Computed values

ordered Ca2AgIn0.5Ga0.5 (11-20) surface in R-3m, No. 166, 13.0 Å film by r2SCAN+SOC -> density of states within about 0.2 eV of the Fermi energy 0.603 states/eV per atom
TaWC2 in P-6m2, (11-20) surface, 5.9 Å film by HSEsol -> density of states within about 0.2 eV of the Fermi energy 0.459 states/eV per atom
Ca1 In2 Pd1 (001) surface in Cmcm, No. 63, 15.5 Å film by LDA (VWN) -> density of states within about 0.2 eV of the Fermi energy 0.542 states/eV per atom
Hg1 Pd1 (001) surface in P213, No. 198, 7.8 Å film by HSE -> density of states within about 0.2 eV of the Fermi energy 0.276 states/eV per atom
body-centered tetragonal elemental tin (101) surface in I4/mmm, No. 139, 15.4 Å film by MVS -> density of states within about 0.2 eV of the Fermi energy 0.511 states/eV per atom
Bi1 Se4 Te1 in P2/m, No. 10, ultrathin sheet, 4 layers by r²SCAN -> density of states within about 0.2 eV of the Fermi energy 0.520 states/eV per atom
Al1 Ga2 Ru3, (010)-cut slab, about 13 Å thick ({110} on the underlying cubic axes), with Si for the outermost Ga by HISS -> density of states within about 0.2 eV of the Fermi energy 0.298 states/eV per atom
Au1 C2 Cr4 Ge1 (11-20) surface in P-6m2, No. 187, 7.2 Å film by GGA-PBEsol -> density of states within about 0.2 eV of the Fermi energy 0.892 states/eV per atom, spin polarisation near the Fermi level 3.38 %, largest single-site spin moment (m_max) 1.944 μ_B
La2 Ni1 S1 (001) surface in Cmcm, No. 63, 8.2 Å film by HISS -> density of states within about 0.2 eV of the Fermi energy 0.414 states/eV per atom
B4 Ti3 (100) surface in Immm, No. 71, 6.0 Å film by r²SCAN -> density of states within about 0.2 eV of the Fermi energy 0.519 states/eV per atom
Bi1 La2 S1 (10-10) surface in R-3m, No. 166, 7.6 Å film by r²SCAN -> density of states within about 0.2 eV of the Fermi energy 0.724 states/eV per atom
CoNi2 in I41/amd, (001) surface, 10.3 Å film by r²SCAN (remark: doubtful: the k-mesh, or the interpolation on it, may be too coarse) -> density of states within about 0.2 eV of the Fermi energy 0.920 states/eV per atom
TiW2Mn in F-43m by GGA-PBEsol -> density of states within about 0.2 eV of the Fermi energy 0.604 states/eV per atom, avg. Fermi velocity vF 4.668 10⁵ m/s, GH 107.6 GPa, Hill Young's modulus EH 283.2 GPa, elastic stiffness constant C11 438.5 GPa, elastic stiffness constant C12 166.8 GPa
MgHfCuZn in F-43m, (110) surface, 6.7 Å film by HISS -> density of states within about 0.2 eV of the Fermi energy 0.556 states/eV per atom
LaSb in P4/mmm by r²SCAN (remark: doubtful) -> density of states within about 0.2 eV of the Fermi energy 0.399 states/eV per atom, avg. Fermi velocity vF 3.877 10⁵ m/s
Ca1 Ge2 Rh2 (100) surface in I4/mmm, No. 139, 6.2 Å film by DFT-LDA -> density of states within about 0.2 eV of the Fermi energy 0.613 states/eV per atom